formula & symmetry & case & method & remark & result \\
\hline
ZrCuSiP & P4/nmm & r2SCAN structure & LAK + Boltzmann transport with a constant mean free path & the same calculation in r2SCAN missed its lab check; a component's sign depends on the scattering that is assumed; so anisotropic that a polycrystal's value can lie far from the mean & ordinary Hall coefficient for B ∥ a and ω$_{cτ}$ ≪ 1 at 295 K (R$_H$ < 0 for electrons) -12.0 ×10⁻¹⁰ m³/C; ordinary weak-field Hall coefficient at 295 K with the field along the c axis (negative for electron-like carriers) -0.924 ×10⁻¹⁰ m³/C; low-field ordinary Hall constant at 295 K, averaged over field directions (positive if hole-like) -8.29 ×10⁻¹⁰ m³/C \\
NiSi$_3$Y & Cmmm & r2SCAN structure, axes a < c < b & r²SCAN + Boltzmann transport with a constant mean free path & this method missed its lab check; a component's sign depends on the scattering that is assumed; the bands' parts of the mean Hall coefficient nearly cancel, so unequal scattering could change even its sign; so anisotropic that a polycrystal's value can lie far from the mean & ordinary Hall coefficient for B ∥ a and ω$_{cτ}$ ≪ 1 at 295 K (R$_H$ < 0 for electrons) -0.807 ×10⁻¹⁰ m³/C; ordinary low-field Hall coefficient R$_H$ for B ∥ b at 295 K (negative for electrons) 4.88 ×10⁻¹⁰ m³/C; ordinary weak-field Hall coefficient at 295 K with the field along the c axis (negative for electron-like carriers) -4.02 ×10⁻¹⁰ m³/C; low-field ordinary Hall constant at 295 K, averaged over field directions (positive if hole-like) 0.018 ×10⁻¹⁰ m³/C \\
BaPd2Sb2 & I4/mmm & r2SCAN structure & r²SCAN+SOC + Boltzmann transport with a constant relaxation time & the same calculation in r2SCAN missed its lab check on Hall coefficients for a constant mean free path; without dispersion, so weakly bound layers or chains may lie too far apart & ordinary Hall coefficient for B ∥ a and ω$_{cτ}$ ≪ 1 at 295 K (R$_H$ < 0 for electrons) 2.53 ×10⁻¹⁰ m³/C; ordinary weak-field Hall coefficient at 295 K with the field along the c axis (negative for electron-like carriers) -0.946 ×10⁻¹⁰ m³/C; low-field ordinary Hall constant at 295 K, averaged over field directions (positive if hole-like) 1.37 ×10⁻¹⁰ m³/C \\
Li2AuIn & F-43m & r2SCAN structure & r²SCAN + Boltzmann transport with a constant relaxation time & this method missed its lab check on Hall coefficients for a constant mean free path & ordinary R$_H$ (295 K, B → 0) 1.25 ×10⁻¹⁰ m³/C \\
Rh$_2$Ta & Pnma & r2SCAN structure, axes b < a < c & PBEsol + Boltzmann transport with a constant relaxation time & the same calculation in r2SCAN missed its lab check on Hall coefficients for a constant mean free path & ordinary Hall coefficient for B ∥ a and ω$_{cτ}$ ≪ 1 at 295 K (R$_H$ < 0 for electrons) 6.81 ×10⁻¹⁰ m³/C; ordinary low-field Hall coefficient R$_H$ for B ∥ b at 295 K (negative for electrons) 11.1 ×10⁻¹⁰ m³/C; ordinary weak-field Hall coefficient at 295 K with the field along the c axis (negative for electron-like carriers) 16.3 ×10⁻¹⁰ m³/C; low-field ordinary Hall constant at 295 K, averaged over field directions (positive if hole-like) 11.4 ×10⁻¹⁰ m³/C \\
As$_2$Rh$_2$Sr & I4/mmm & r2SCAN structure & r²SCAN + Boltzmann transport with a constant relaxation time & this method missed its lab check on Hall coefficients for a constant mean free path; the mean Hall coefficient's sign depends on the scattering that is assumed & ordinary Hall coefficient for B ∥ a and ω$_{cτ}$ ≪ 1 at 295 K (R$_H$ < 0 for electrons) 0.820 ×10⁻¹⁰ m³/C; ordinary weak-field Hall coefficient at 295 K with the field along the c axis (negative for electron-like carriers) 0.520 ×10⁻¹⁰ m³/C; low-field ordinary Hall constant at 295 K, averaged over field directions (positive if hole-like) 0.720 ×10⁻¹⁰ m³/C \\
Ge$_2$MgY$_2$ & P4/mbm & r2SCAN structure & r²SCAN+SOC + Boltzmann transport with a constant relaxation time & the same calculation in r2SCAN missed its lab check on Hall coefficients for a constant mean free path & ordinary Hall coefficient for B ∥ a and ω$_{cτ}$ ≪ 1 at 295 K (R$_H$ < 0 for electrons) -1.79 ×10⁻¹⁰ m³/C; ordinary weak-field Hall coefficient at 295 K with the field along the c axis (negative for electron-like carriers) 20.4 ×10⁻¹⁰ m³/C; low-field ordinary Hall constant at 295 K, averaged over field directions (positive if hole-like) 5.62 ×10⁻¹⁰ m³/C \\
B$_2$LuRu & Pnma & r2SCAN structure, axes b < a < c & PBEsol + Boltzmann transport with a constant relaxation time & the same calculation in r2SCAN missed its lab check on Hall coefficients for a constant mean free path & ordinary Hall coefficient for B ∥ a and ω$_{cτ}$ ≪ 1 at 295 K (R$_H$ < 0 for electrons) 3.53 ×10⁻¹⁰ m³/C; ordinary low-field Hall coefficient R$_H$ for B ∥ b at 295 K (negative for electrons) 4.49 ×10⁻¹⁰ m³/C; ordinary weak-field Hall coefficient at 295 K with the field along the c axis (negative for electron-like carriers) 4.47 ×10⁻¹⁰ m³/C; low-field ordinary Hall constant at 295 K, averaged over field directions (positive if hole-like) 4.16 ×10⁻¹⁰ m³/C \\
CaIn$_4$Ir & Pmma & r2SCAN structure, axes b < c < a & r²SCAN+SOC + Boltzmann transport with a constant mean free path & the same calculation in r2SCAN missed its lab check & ordinary Hall coefficient for B ∥ a and ω$_{cτ}$ ≪ 1 at 295 K (R$_H$ < 0 for electrons) 8.16 ×10⁻¹⁰ m³/C; ordinary low-field Hall coefficient R$_H$ for B ∥ b at 295 K (negative for electrons) -0.854 ×10⁻¹⁰ m³/C; ordinary weak-field Hall coefficient at 295 K with the field along the c axis (negative for electron-like carriers) 10.2 ×10⁻¹⁰ m³/C; low-field ordinary Hall constant at 295 K, averaged over field directions (positive if hole-like) 5.85 ×10⁻¹⁰ m³/C \\
AlI$_2$Pd$_5$ & I4/mmm & r2SCAN structure & LAK + Boltzmann transport with a constant relaxation time & the same calculation in r2SCAN missed its lab check on Hall coefficients for a constant mean free path; without dispersion, so weakly bound layers or chains may lie too far apart; so anisotropic that a polycrystal's value can lie far from the mean & ordinary Hall coefficient for B ∥ a and ω$_{cτ}$ ≪ 1 at 295 K (R$_H$ < 0 for electrons) 2.40 ×10⁻¹⁰ m³/C; ordinary weak-field Hall coefficient at 295 K with the field along the c axis (negative for electron-like carriers) -2.90 ×10⁻¹⁰ m³/C; low-field ordinary Hall constant at 295 K, averaged over field directions (positive if hole-like) 0.630 ×10⁻¹⁰ m³/C \\
hcp Cd & P63/mmc & r2SCAN structure & r²SCAN+SOC + Boltzmann transport with a constant relaxation time & the same calculation in r2SCAN missed its lab check on Hall coefficients for a constant mean free path; the mean Hall coefficient's sign depends on the scattering that is assumed & ordinary Hall coefficient for B ∥ a and ω$_{cτ}$ ≪ 1 at 295 K (R$_H$ < 0 for electrons) -0.966 ×10⁻¹⁰ m³/C; ordinary weak-field Hall coefficient at 295 K with the field along the c axis (negative for electron-like carriers) 1.39 ×10⁻¹⁰ m³/C; low-field ordinary Hall constant at 295 K, averaged over field directions (positive if hole-like) -0.180 ×10⁻¹⁰ m³/C \\
Sc2Pt3Si2 & Pbam & r2SCAN structure, axes c < a < b & r²SCAN+SOC + Boltzmann transport with a constant mean free path & the same calculation in r2SCAN missed its lab check; the mean Hall coefficient's sign depends on the scattering that is assumed; so anisotropic that a polycrystal's value can lie far from the mean & ordinary Hall coefficient for B ∥ a and ω$_{cτ}$ ≪ 1 at 295 K (R$_H$ < 0 for electrons) 21.4 ×10⁻¹⁰ m³/C; ordinary low-field Hall coefficient R$_H$ for B ∥ b at 295 K (negative for electrons) -16.6 ×10⁻¹⁰ m³/C; ordinary weak-field Hall coefficient at 295 K with the field along the c axis (negative for electron-like carriers) -13.2 ×10⁻¹⁰ m³/C; low-field ordinary Hall constant at 295 K, averaged over field directions (positive if hole-like) -2.82 ×10⁻¹⁰ m³/C \\
Ge$_2$Hf$_3$ & P4/mbm & r2SCAN structure & HSE06 + Boltzmann transport with a constant mean free path & the same calculation in r2SCAN missed its lab check; a component's sign depends on the scattering that is assumed & ordinary Hall coefficient for B ∥ a and ω$_{cτ}$ ≪ 1 at 295 K (R$_H$ < 0 for electrons) 0.642 ×10⁻¹⁰ m³/C; ordinary weak-field Hall coefficient at 295 K with the field along the c axis (negative for electron-like carriers) 3.70 ×10⁻¹⁰ m³/C; low-field ordinary Hall constant at 295 K, averaged over field directions (positive if hole-like) 1.66 ×10⁻¹⁰ m³/C \\
Sr3In4Pb & Cmcm & r2SCAN structure, axes a < b < c & HSE06 + Boltzmann transport with a constant mean free path & the same calculation in r2SCAN missed its lab check; the mean Hall coefficient's sign depends on the scattering that is assumed; so anisotropic that a polycrystal's value can lie far from the mean & ordinary Hall coefficient for B ∥ a and ω$_{cτ}$ ≪ 1 at 295 K (R$_H$ < 0 for electrons) -36.6 ×10⁻¹⁰ m³/C; ordinary low-field Hall coefficient R$_H$ for B ∥ b at 295 K (negative for electrons) -14.6 ×10⁻¹⁰ m³/C; ordinary weak-field Hall coefficient at 295 K with the field along the c axis (negative for electron-like carriers) 37.0 ×10⁻¹⁰ m³/C; low-field ordinary Hall constant at 295 K, averaged over field directions (positive if hole-like) -4.77 ×10⁻¹⁰ m³/C \\
S$_6$SnTa$_3$ & P6$_3$/mcm & r2SCAN structure & r²SCAN + Boltzmann transport with a constant relaxation time & this method missed its lab check on Hall coefficients for a constant mean free path; so anisotropic that a polycrystal's value can lie far from the mean & ordinary Hall coefficient for B ∥ a and ω$_{cτ}$ ≪ 1 at 295 K (R$_H$ < 0 for electrons) 6.35 ×10⁻¹⁰ m³/C; ordinary weak-field Hall coefficient at 295 K with the field along the c axis (negative for electron-like carriers) 14.3 ×10⁻¹⁰ m³/C; low-field ordinary Hall constant at 295 K, averaged over field directions (positive if hole-like) 9.01 ×10⁻¹⁰ m³/C \\
Ba$_4$Bi$_3$ & I$\bar{4}$3d & r2SCAN structure & LAK + Boltzmann transport with a constant mean free path & the same calculation in r2SCAN missed its lab check; without dispersion, so weakly bound layers or chains may lie too far apart & ordinary R$_H$ (295 K, B → 0) 14.8 ×10⁻¹⁰ m³/C \\